Calculated properties

## MgCd2ZnSe4 (space group #156), (11-20) slab, 4.2 Å film
r2SCAN+D3(BJ) results
VBM depth below vacuum: 6.3 eV

## Cr3N2 (space group #167)
PBEsol+DMFT results
maximum long-time d-shell magnetic moment in the paramagnetic phase: 0.447 Bohr magnetons
highest instantaneous on-site magnetic moment of the d electrons: 2.020 Bohr magnetons
ratio of the quasiparticle effective mass to the band mass: 1.493

## TiTe2 (space group #186), two-dimensional (2D) nanosheet, 2 layers
DFT-LDA results
density of states within about 0.2 eV of the Fermi energy: 0.499 states/eV per atom

## Pd3Cu5 (space group #65), neutral Pd vacancy (next to 10 Cu and 2 Pd), 32-atom cell
r2SCAN+D3(BJ) results
density of states within about 0.4 eV of the Fermi energy: 0.414 states/eV per atom

## Ti3GaN (space group #127)
DFT (r2SCAN) results
calculated bandgap: 0.0 eV

## rutile-type WO2, (101) slab, 9.4 Å film
DFT (r2SCAN) results
nearest-neighbor distance averaged over all atoms: 1.942 Å
height difference between the highest and lowest nuclei in the film: 8.326 Å
minimum distance between any two atoms: 1.866 Å

## ZnGa3Al12 (space group P4/mmm), neutral Al-on-Ga antisite (site 1 of 2), 32-atom cell, from the pure elements
optPBE-vdW results
remark: doubtful: it includes the strain energy of another functional's geometry
defect formation energy: -0.2 eV

## RuRhAl2 (space group #225), (110) slab, 8.4 Å film
DFT (PBEsol) results
surface energy: 2.5 J m-2

## ZrIrCu (space group #63), (100) slab, 4.2 Å film
r2SCAN+SOC results
remark: doubtful: it includes the strain energy of another functional's geometry
surface energy: 2.1 J m-2

## CsIn3 (space group #119), substitutional Ge impurity at the In site (5-fold site), 5.56% Ge
DFT (PBEsol) results
density of states within about 0.4 eV of the Fermi energy: 0.312 states/eV per atom

## L10 AuCu (space group #123), substitutional Si impurity at the Au site, 1 in 16
DFT-LDA results
remark: doubtful: it includes the strain energy of another functional's geometry
energy of substitution: -0.1 eV

## Pd2Au2AgCu2 (space group #12), (001) slab, 11.8 Å film
DFT (PBEsol) results
work function φ: 4.9 eV